Simulation summary

We ran r²SCAN+D3(BJ) on a neutral V vacancy (3-fold site) in V4C2Si (Cmcm) (42-atom cell) and found that its density of states within about 0.4 eV of the Fermi level is 0.554 states/eV per atom.

When tungsten digermanide (I4/mmm) is calculated with DFT (PBEsol), the density of states within about 0.4 eV of the Fermi level is 0.272 states/eV per atom.

We ran DFT-LDA on Bi substituting for As in molybdenum monoarsenide (P3m1) (1 in 18) and found that its density of states within about 0.4 eV of the Fermi level is 0.500 states/eV per atom.

When Ag substituting for Pt in PtPdCuSn (I-4m2) (1 in 8) is calculated with HSE06 hybrid DFT, the density of states within about 0.4 eV of the Fermi level is 0.310 states/eV per atom.

When Ti3MoN4 (C2/m) is calculated with DFT (PBEsol), the density of states within about 0.4 eV of the Fermi level is 0.479 states/eV per atom.

We ran r²SCAN+SOC on Bi substituting for P (next to 3 Nb and 3 Ti) in TiNb3C2P2 (P3m1) (1 in 8) and found that its density of states within about 0.4 eV of the Fermi level is 0.292 states/eV per atom.

We ran r²SCAN+rVV10 on a neutral Ge vacancy (next to 3 Ge and 1 Sn) in SnSiGe2 (P3m1) (32-atom cell) and found that its density of states within about 0.4 eV of the Fermi level is 0.199 states/eV per atom.

When Mg substituting for Ti in Al₈PdTi₂ (P4/mmm) (1 in 8) is calculated with r²SCAN+SOC, the density of states within about 0.4 eV of the Fermi level is 0.427 states/eV per atom.

When In substituting for Ag in LaAg2Al2 (I4/mmm) (10% In) is calculated with DFT (PBEsol), the density of states within about 0.4 eV of the Fermi level is 0.580 states/eV per atom.

When a neutral Si antisite on the Co site in Al₃Co₃Si (R3̄m) (28-atom cell) is calculated with HSE06 hybrid DFT, the density of states within about 0.4 eV of the Fermi level is 0.248 states/eV per atom, the spin polarisation near the Fermi level is 3.04 %, the net spin moment of the cell is 7.26 μB and the largest spin moment on one atom is 0.923 μB.

When Ag substituting for Au (site 4 of 4) in Au₉CuIn₂ (P4/mmm) (1 in 18) is calculated with HSE06 hybrid DFT, the density of states within about 0.4 eV of the Fermi level is 0.264 states/eV per atom.

We ran HSE06 hybrid DFT on a neutral Pd antisite on the Ag site (next to 3 Ag, 8 Au and 1 Pd) in Ag₄Au₇Pd (P1̄) (24-atom cell) and found that its density of states within about 0.4 eV of the Fermi level is 0.238 states/eV per atom.

We ran DFT (PBEsol) on AlCaZn₃ (I4mm) and found that its density of states within about 0.4 eV of the Fermi level is 0.417 states/eV per atom.

We ran r²SCAN+D3(BJ)-ATM on a neutral vacancy on the Mg sublattice in Cu₂MgY₂ (P4/mbm) (30-atom cell) and found that its density of states within about 0.4 eV of the Fermi level is 0.803 states/eV per atom.

We ran DFT-LDA on GaNiO₆Si₂ (R3) and found that its density of states within about 0.4 eV of the Fermi level is 0.311 states/eV per atom, its spin polarisation near the Fermi level is -78.92 % and its largest spin moment on one atom is 1.127 μB.

We ran r2SCAN meta-GGA on NiAg2Cu2Al5 (Cm) and found that its density of states within about 0.4 eV of the Fermi level is 0.234 states/eV per atom.

When Cs substituting for Ba in BaCa₃Ir (R3̄m) (1 in 7) is calculated with r²SCAN+SOC, the density of states within about 0.4 eV of the Fermi level is 0.718 states/eV per atom.

When a neutral P interstitial in rock salt ytterbium(III) phosphide (32-atom cell) is calculated with mBEEF, the density of states within about 0.4 eV of the Fermi level is 0.259 states/eV per atom.

We ran HLE17 on W substituting for Ta in Fe₃NiTa₂ (R3̄m) (1 in 8) and found that its density of states within about 0.4 eV of the Fermi level is 1.143 states/eV per atom, its spin polarisation near the Fermi level is -10.22 %, its net spin moment of the cell is 20.4 μB and its largest spin moment on one atom is 2.288 μB.

When a neutral Sc-on-Ir antisite in Sc2IrCu (P4/mmm) (32-atom cell) is calculated with DFT (PBEsol), the density of states within about 0.4 eV of the Fermi level is 0.739 states/eV per atom.

When As substituting for S (next to 1 Mo and 2 Nb) in MoNb₂S₈V (Pmm2) (12.5% As) is calculated with DFT-LDA, the density of states within about 0.4 eV of the Fermi level is 0.681 states/eV per atom, the spin polarisation near the Fermi level is -1.86 %, the net spin moment of the cell is 0.750 μB and the largest spin moment on one atom is 0.532 μB.

When Nb₂S₈SnTi (C2) is calculated with r2SCAN meta-GGA, the density of states within about 0.4 eV of the Fermi level is 0.428 states/eV per atom.

When CHf₂Mg (P6₃/mmc) is calculated with r²SCAN+rVV10, the density of states within about 0.4 eV of the Fermi level is 0.580 states/eV per atom.

When PtZn₃ (I4/mmm) is calculated with DFT-LDA, the density of states within about 0.4 eV of the Fermi level is 0.225 states/eV per atom.